crystal & system & functional & remark & result \\
\hline
step H2* + F* → HF* + H* on Mo(321) with a preadsorbed F coverage of 10.8 nm⁻² & in-plane cell area 1.11 nm² & optB88-vdW//rev-vdW-DF2 & not checked against measurements & Δ_rE for separately adsorbed species 0.38 eV \\
a rearranged form of fluorinated monoclinic HfO2(-111), with F, after adsorbing 4.6 HF per nm² & 1.31 nm² cell & r2SCAN+rVV10 & a rebuilt layer, which a real surface needn't reach & highest occupied state of the slab's upper half relative to the vacuum level -8.89 eV; conduction band edge of the slab's upper half on the absolute (vacuum) scale -3.39 eV \\
amorphous Ga-Zn oxide (Ga:Zn = 1:1) & O atom (bonded to 2 Ga and 1 Zn; 3.24 Å from the defect) at an O vacancy (charge +2; the missing O was bonded to 2 Ga and 2 Zn; nearest metals Ga at 1.9 Å, Zn at 2.2 Å, Zn at 2.3 Å, Ga at 3.3 Å and Zn at 3.6 Å) & DFT (r2SCAN) & not checked against measurements; a learned potential made the glass; includes a lasting rearrangement of the glass; without the cell's charged background, about 0.2 eV higher per unit of positive charge; with the core hole its sign may differ & initial-state O 1s binding energy relative to the average for oxygen in the defect-free film -0.52 eV; O 1s binding energy shift without final-state effects, relative to the same atom in the absence of the defect -0.64 eV \\
fluorinated In2O3(111) (bixbyite) with 3.4 μ-F per nm² & recoil ejection of F from the surface, single trajectory, topmost F bonded to 2 In atoms of the slab and given 5.29 eV of kinetic energy along the outward normal, 1.78 nm² supercell, T = 0 K & r2SCAN molecular dynamics & the fragment may still share charge with the slab where its flight was stopped & force on F at 7.51 fs (positive back toward the surface) 2.16 eV/Å; force on F at 15.91 fs (positive back toward the surface) 2.30 eV/Å; force on F at 24.12 fs (positive back toward the surface) 1.90 eV/Å; force on F at 35.95 fs (positive back toward the surface) 1.10 eV/Å; force on F at 50 fs (positive back toward the surface) 0.49 eV/Å; force on F at 63.13 fs (positive back toward the surface) 0.31 eV/Å \\